Computed values

DFT (PBEsol) run on FeAsS (iron arsenic sulfide) (P21/c), (010) surface plane, film thickness 8.4 Å (remark: doubtful) finished: E_surf = 1.48 J/m²
revPBE+D3(BJ) run on HInO2 (Pmn21), (110) surface, 13.6 Å film finished: E_vac − E_CBM = 4.91 eV
LAK run on YF3 (yttrium fluoride) (Pm-3m), Y-site Sn (SnY), on 1 of 8 sublattice sites finished: cell spin magnetic moment = 1 μ_B, maximum local spin moment = 0.457 μ_B
DFT-LDA run on rock-salt hafnium carbide, (001) surface plane, film thickness 6.9 Å finished: mean nearest-neighbour distance = 2.236 angstrom, distance between the top and bottom atomic planes of the slab = 4.536 angstrom, minimum atomic pair distance r_min = 2.204 angstrom
DFT (PBEsol) run on NiP2O6 (nickel metaphosphate) (P-31m) (remark: not the ground state) finished: lattice parameter a = 4.484 angstrom, lattice parameter c = 4.358 angstrom, mass density = 4.741 g/cm³, mean nearest-neighbour distance = 1.744 angstrom, minimum atomic pair distance r_min = 1.703 angstrom
DFT (PBE) run on ordered Ga0.5Al0.5N (P3m1), neutral Al-site vacancy (VAl) (site 2 of 3), simulation box of 48 atoms (remark: doubtful: the moment doesn't fit the electron count, so bands are partly filled on this k-mesh) finished: cell spin magnetic moment = 2.095 μ_B, maximum local spin moment = 0.420 μ_B
EAM (force field) run on Ta2WMo2 (C2/m), (100) surface, 13.0 Å film finished: E_surf = 2.38 J/m²
DFT (PBE) run on ordered GaSe0.5S0.5, freestanding sheet finished: alloy formation energy referenced to the corresponding GaSe and GaS sheets = 3.757 meV per atom
r2SCAN meta-GGA run on B3P2N (Cmcm), freestanding sheet, 1-layer-thick film finished: calculated direct gap E_g,dir = 1.187 eV
DFT (PBE) run on ordered In0.2Ga0.4Al0.4P0.2As0.8 (Cm) finished: harmonic mean of the directional hole effective masses = 0.132 m_0, excess enthalpy over a mechanical mixture of Cm In3Al2PAs4 and Cm Ga3Al2PAs4 = 7.721 meV per atom
r2SCAN meta-GGA run on ordered In0.5Ga0.5Te (R-3m), In-site Mg (MgIn), on 1 of 7 sublattice sites finished: density of states N(E) averaged over approximately E_F ± 0.4 eV = 0.378 states/eV per atom
DFT (PBE) run on ordered Hf0.5Ti0.5Si2 (Amm2), (010) surface plane, film thickness 7.2 Å finished: mean nearest-neighbour distance = 2.498 angstrom, distance between the top and bottom atomic planes of the slab = 6.031 angstrom, minimum atomic pair distance r_min = 2.371 angstrom
PET-OMAD-S (machine-learned potential) run on ScNbH2 (Pmmm), neutral Nb-site vacancy (VNb), 32-atom cell, chemical potentials of the pure elements finished: formation energy E_f = 2.07 eV
rev-vdW-DF2 run on ordered HfS0.5Se0.5Te (P3m1), neutral S-site vacancy (VS), simulation box of 24 atoms finished: average outward displacement of the defect's nearest neighbors = 0.051 angstrom, largest atomic shift in the host crystal = 0.052 angstrom
DFT (PBEsol) run on ordered CdSe0.5Te0.5 (P3m1) finished: calculated band gap E_g = 0.15 eV
DFT (PBE) run on Na3Cl2I (P-3m1), I-site S (SI), biaxially strained by +2.4% in the ordered crystal's own (0001) plane, 1 out of 4 finished: maximum local spin moment = 0.439 μ_B